r2SCAN+rVV10 gives the added Al atom (originally bonded to 5 F) carrying 1 OiPr (the surface has 1 F fewer) on α-AlF3(01-12) with one added AlF3 unit (1.92 nm² cell) a net Bader charge on the Al atom of 2.63 e, a total ligand charge from Bader analysis of -0.81 e, a displacement of the Al atom away from the surface of -0.01 angstrom, a smallest bond length linking the aluminum atom to the surface of 1.85 angstrom and a N_b(Al–surface), remaining of 3.